{"compound": "Tl3PaBr7", "space_group": "Cm", "method": "r²SCAN+rVV10", "calculated electronic band gap [eV]": 1.05}
{"compound": "SrCeAg2Br8", "space_group": "P-1", "method": "r²SCAN+rVV10 shifted to the HSE06 gap", "calculated excess of the optical onset over the energy gap [eV]": 0.16, "threshold energy for direct absorption of 10 per micrometer [eV]": 1.99, "α_dir(589 nm) [per μm]": 8.9, "ideal solar cell efficiency η (thickness L = 0.5 μm, direct absorption) [%]": 26.8}